DFT results

compound; symmetry; system; theory; remark; result; experiment
NiMoO₄; Cmcm; -; DFT (r2SCAN); -; electron effective mass 2.37 m₀; -
ordered Ta₁.₆Nb₀.₄C; P1̄; -; MS-PBEl; -; density of states N(E) averaged over approximately EF ± 0.4 eV 0.295 states/eV per atom; -
TiHfTaSe₆; P1; neutral Se vacancy defect (next to 2 Hf and 1 Ta), 36-atom cell, μi = μi(pure element); PET-OMAD-S (machine-learned potential); doubtful: it includes the strain energy of another functional's geometry; E_f 2.56 eV; -
SrLaCo; Cmcm; -; PET-OMat-S (machine-learned potential); -; "GH 9.69 GPa; aggregate Young's modulus Y (VRH) 23.72 GPa; Poisson's ratio (Hill) 0.224; longitudinal acoustic velocity (polycrystalline average) 2.424 km s⁻¹; polycrystalline transverse sound velocity 1.445 km s⁻¹; θD from elastic constants 146.9 K"; -
RuAgF₆; R3̄; neutral Ru vacancy defect, 32-atom cell, μi = μi(pure element); hybrid DFT (HSE06); doubtful: it includes the strain energy of another functional's geometry; E_f 11.53 eV; -
Sc₄Zr₅; I4/mmm; (101) facet, 8.1 Å slab; WC; -; work function Φ 3.31 eV; -
W6PtNi; P4/mmm; Fe substituting for Ni, 1 in 4; BEEF-vdW; -; "density of states N(E) averaged over approximately EF ± 0.4 eV 0.849 states/eV per atom; spin polarization near EF -3.98 %; largest local magnetic moment (spin contribution) 1.924 μB"; -
diamond cubic Si; Fd3̄m; -; hybrid DFT (HSE06); -; "calculated widest DOS gap near the Fermi level EF 1.165 eV; calculated energy gap between occupied and unoccupied states 1.165 eV"; band gap 1.12 eV (diamond structure)
ZrTi5C6; C2/m; -; HISS; -; calculated E_gap 0.00 eV; -
Ni₂AuIn; P6mm; -; DFT (r2SCAN); -; E_f -0.01 eV atom⁻¹; -
CaPdGa₁₁; P1̄; neutral Ga vacancy defect (12-fold site), 26-atom simulation cell; WC; -; density of states N(E) averaged over approximately EF ± 0.4 eV 0.358 states/eV per atom; -
ScZn3InO6; R3m; Au substituting for Zn (site 3 of 3), 1 in 9; DFT (LDA); -; "total spin moment ms of the cell 0.996 μB; largest local magnetic moment (spin contribution) 0.418 μB"; -
InNiO3; R3c; (11-20) surface, 5.2 Å film; PBEsol+U; -; largest local magnetic moment (spin contribution) 1.124 μB; -
Cd₆S₂SeTe₃; Cm; -; DFT (r2SCAN); -; electron effective mass 0.10 m₀; -
Cu₂ZrS₃; P2₁/m; -; MACE-MPA-0+D3(BJ) (machine-learned potential); -; wavenumber of the lowest-lying optical phonon at the Brillouin zone centre (negative if imaginary) 64.31 cm⁻¹; -
Cu₇Si; Fm3̄m; substitutional Ge on the Si site, 1/4 substitution; DFT (PBEsol); -; density of states N(E) averaged over approximately EF ± 0.4 eV 0.287 states/eV per atom; -
Lu₂BiO₂; I4/mmm; (101) facet, 10.9 Å slab; DFT (r2SCAN); doubtful; density of states N(E) averaged over approximately EF ± 0.2 eV 0.081 states/eV per atom; -
Nb₁₄MoRh; P4/mmm; substitutional W on the Nb site (site 1 of 5), 1/28 substitution; PET-OMAD-S (machine-learned potential); -; substitution energy E_sub -0.03 eV; -
Y₃Ga₂SnGe; Cm; -; DFT (r2SCAN); -; E_f -0.82 eV atom⁻¹; -
RhPt₈Al₂; C2/m; (001) facet, 11.8 Å slab; DFT (r2SCAN); -; density of states N(E) averaged over approximately EF ± 0.2 eV 0.788 states/eV per atom; -
MgHfBi; -; (100) film, about 11 Å thick ({110} on the underlying tetragonal axes), with Al for the outermost Mg; DFT (r2SCAN); -; calculated E_gap 0.00 eV; -
delafossite AgInO₂; R3̄m; substitutional Ge on the Ag site, 1/13 substitution; DFT (r2SCAN); -; "unit cell dimension a 3.298 Å; unit cell dimension c 18.89 Å; average distance from the dopant site to its 2 nearest neighbors 1.883 Å; relative change in mean atomic volume 0.502 %"; -
Rb₂CdZn₂O₄; C2/m; (110) facet, 6.5 Å slab; DFT (r2SCAN); doubtful: the cells may differ in a second way, such as a distortion that only some of them made, so their differences needn't come from the stated change; calculated E_gap 2.17 eV; -
AuBi; Fm3̄m; (110) facet, 10.3 Å slab; SevenNet-l3i5 (machine-learned potential); -; E_surf 0.54 J/m²; -